Within SevenNet-0 (machine-learned potential), the sodium silver fluoride Na3Ag2F5 (Immm, orthorhombic) is found to have a volume of 14 Å³ per atom.
Within PBEsol, a neutral missing Al atom (v_Al) (site 2 of 2) in scandium indium aluminum nitride Sc3InAl2N6 (C2, monoclinic) (36-atom cell) (remark: doubtful: the moment doesn't fit the electron count, so bands are partly filled on this k-mesh) is found to have a net spin moment of the cell of 1.99 μB and a largest spin moment on one atom of 0.209 μB.
PbSiGe2(11-20) (R3m, rhombohedral) (10.4 Å film) was studied in LDA, where its work function equals 4.7 eV.
Within PET-OMAD-S (machine-learned potential), δ-WN(11-20) (P-6m2, hexagonal) (7.1 Å film) is found to have a surface energy of 1.9 J/m².
In the lab, the (110) surface of GaSb (F-43m) shows an ionisation energy of 4.76 eV (single crystal, (110) face, photoelectric threshold). zinc-blende GaSb(110) (8.8 Å film) was studied in PBE, where its ionization potential equals 4.5 eV.
The (110) surface of AuAgZn2 (Fm-3m) (4.4 Å film) was studied in PET-OMAD-S (machine-learned potential), where its surface energy equals 0.9 J/m².
Hf4AlGe (I422) was studied in PBE (remark: doubtful: it includes the strain energy of another functional's geometry), where its energy of mixing from Hf2Ge and Hf2Al in the I4/mcm structure equals -21.59 meV/atom.
Within PBE+D3(BJ), P substituting for S in Pt2SSe3 (P3m1) (1 in 4) is found to have a lattice constant a of 3.721 Å, a lattice constant c of 9.492 Å, a mean distance from the doped site to its 3 nearest neighbours of 2.432 Å and a change in volume per atom of -0.637 %.